According to r2SCAN meta-GGA, the cesium lithium rhenium oxide CsLiRe<sub>2</sub>O<sub>8</sub> (P-3m1) has a Cs 5p orbital occupancy per atom of 6.0, a centre of gravity of the occupied Cs 5p states with respect to the top of the valence band of -5.26 eV, a Re 5d orbital occupancy per atom of 3.9, a centre of gravity of the occupied Re 5d states with respect to the top of the valence band of -3.93 eV, an O 2p orbital occupancy per atom of 4.7 and a centre of gravity of the occupied O 2p states with respect to the top of the valence band of -1.79 eV.
According to r2SCAN meta-GGA, the barium yttrium palladium oxide Ba<sub>2</sub>YPdO<sub>6</sub> (Fm-3m) has a Ba 5p orbital occupancy per atom of 5.9, an occupied Ba 5p band centre relative to E<sub>F</sub> of -10.67 eV, an Y 4d orbital occupancy per atom of 1.4, an occupied Y 4d band centre relative to E<sub>F</sub> of -2.57 eV, a Pd 4d orbital occupancy per atom of 7.6 and an occupied Pd 4d band centre relative to E<sub>F</sub> of -4.27 eV.
According to r2SCAN+rVV10, Ce6 S12 Sb1 (R-3) has a S 3p orbital occupancy per atom of 4.6 and an occupied S 3p band centre relative to E<sub>F</sub> of -2.73 eV.
According to r2SCAN meta-GGA, BaZnMo2O8 (P-3m1) has a Ba 5p orbital occupancy per atom of 5.9, a centre of gravity of the occupied Ba 5p states with respect to the top of the valence band of -10.25 eV, a Zn 3d orbital occupancy per atom of 9.9, a centre of gravity of the occupied Zn 3d states with respect to the top of the valence band of -3.43 eV, a Mo 4d orbital occupancy per atom of 3.4 and a centre of gravity of the occupied Mo 4d states with respect to the top of the valence band of -3.50 eV.
According to r2SCAN+rVV10, C<sub>5</sub>H<sub>6</sub>OS (P2<sub>1</sub>2<sub>1</sub>2<sub>1</sub>) has a C 2p orbital occupancy per atom of 2.8, a centre of gravity of the occupied C 2p states with respect to the top of the valence band of -4.97 eV, a H 1s orbital occupancy per atom of 0.6, a centre of gravity of the occupied H 1s states with respect to the top of the valence band of -5.98 eV, an O 2p orbital occupancy per atom of 4.2 and a centre of gravity of the occupied O 2p states with respect to the top of the valence band of -4.85 eV.
According to r2SCAN meta-GGA, the calcium indium nitride Ca<sub>2</sub>InN (Cmcm) has an In 5s orbital occupancy per atom of 1.3, an occupied In 5s band centre relative to E<sub>F</sub> of -5.17 eV, an In 5p orbital occupancy per atom of 2.4, an occupied In 5p band centre relative to E<sub>F</sub> of -1.77 eV, a N 2p orbital occupancy per atom of 4.9 and an occupied N 2p band centre relative to E<sub>F</sub> of -1.30 eV.
At the r2SCAN+rVV10 level, CeP (Fm-3m) shows a Ce 5d orbital occupancy per atom of 2.0, a Ce 4f orbital occupancy per atom of 1.1, an occupied Ce 4f band centre relative to E<sub>F</sub> of -0.35 eV, a P 3p orbital occupancy per atom of 3.8 and an occupied P 3p band centre relative to E<sub>F</sub> of -2.21 eV.
At the r2SCAN+rVV10 level, KAmSiS4 (P21) shows a K 3p orbital occupancy per atom of 6.0, a centre of gravity of the occupied K 3p states with respect to the top of the valence band of -13.34 eV, an Am 6d orbital occupancy per atom of 1.9, an Am 5f orbital occupancy per atom of 6.3, a centre of gravity of the occupied Am 5f states with respect to the top of the valence band of -0.80 eV and a Si 3p orbital occupancy per atom of 2.2.
At the r2SCAN+rVV10 level, C<sub>15</sub>H<sub>6</sub>F<sub>4</sub>INO (P2<sub>1</sub>) shows a N 2p orbital occupancy per atom of 3.3, a centre of gravity of the occupied N 2p states with respect to the top of the valence band of -4.30 eV, an I 5p orbital occupancy per atom of 4.9, a centre of gravity of the occupied I 5p states with respect to the top of the valence band of -1.70 eV, a F 2p orbital occupancy per atom of 5.1 and a centre of gravity of the occupied F 2p states with respect to the top of the valence band of -6.70 eV.
According to r2SCAN meta-GGA, Nb<sub>2</sub>CS MAX phase has a Nb 4d orbital occupancy per atom of 4.1, an occupied Nb 4d band centre relative to E<sub>F</sub> of -4.13 eV, a C 2p orbital occupancy per atom of 3.2, an occupied C 2p band centre relative to E<sub>F</sub> of -4.98 eV, a S 3p orbital occupancy per atom of 4.6 and an occupied S 3p band centre relative to E<sub>F</sub> of -5.69 eV.
According to r2SCAN meta-GGA, intermetallic Hf<sub>2</sub>FeRh (Fm-3m) has a Hf 5d orbital occupancy per atom of 3.0, an occupied Hf 5d band centre relative to E<sub>F</sub> of -2.76 eV, a Fe 3d orbital occupancy per atom of 6.9, an occupied Fe 3d band centre relative to E<sub>F</sub> of -1.72 eV, a Rh 4d orbital occupancy per atom of 8.2 and an occupied Rh 4d band centre relative to E<sub>F</sub> of -3.58 eV.
At the r2SCAN meta-GGA level, the titanium rhodium zinc germanide TiRh<sub>4</sub>Zn<sub>2</sub>Ge (P4/mmm) shows a Ge 4s orbital occupancy per atom of 1.4, an occupied Ge 4s band centre relative to E<sub>F</sub> of -10.35 eV, a Ge 4p orbital occupancy per atom of 3.0 and an occupied Ge 4p band centre relative to E<sub>F</sub> of -5.02 eV.